CoSO4 (space group Cmcm), spins ferromagnetic
functional: PBEsol
net magnetization: 0.50 μB/atom

Ca₃Mn₇BC (space group P-3m1)
functional: PBE
net magnetization: 1.25 μB/atom

rock-salt chromium nitride (space group Fm-3m)
functional: LDA (VWN)
remark: not the ground state
net magnetization: 0.73 μB/atom

intermetallic Co₂CuNi (space group Cmmm)
functional: PBEsol
net magnetization: 0.95 μB/atom

SrBaRu₂O₆ (strontium barium ruthenium oxide) (space group Fm-3m), -4.5% biaxial strain in the (001) plane
functional: PBE
net magnetization: 0.00 μB/atom

Mn3Ni3SbP2 (space group P-6)
functional: PBEsol
net magnetization: 0.80 μB/atom

TiWRuCo (space group P4mm)
functional: PBE
net magnetization: 0.20 μB/atom

intermetallic Al₃FeCo₂Ni₂ (space group I4mm), +1.6% uniaxial strain along [100], other dimensions held
functional: PBEsol
net magnetization: 0.63 μB/atom